Simulation summary

[r²SCAN] V2N (space group P-31m), Ir migration by the vacancy mechanism, on V's site, paired with a vacancy of V, rich limits set by the pure elements or spontaneous vacancies, ignoring other compounds (remark: this method missed its lab check; diffusion in real samples may be far faster): V-rich activation energy for diffusion via equilibrium vacancies = 4.86 eV, N-rich activation energy for diffusion via equilibrium vacancies = 3.22 eV
[optB86b-vdW on r2SCAN geometries] hexagonal Ta₂AlC (space group P6₃/mmc, No. 194), vacancy-mediated Zr diffusion, starting from an Zr_Al–V_Al pair, whose minimum-energy arrangement puts Zr on the Ta sublattice (remark: the same calculation in r2SCAN missed its lab check; diffusion in real samples may be far faster): Q with thermal equilibrium vacancies (relative to bulk Al) = 3.97 eV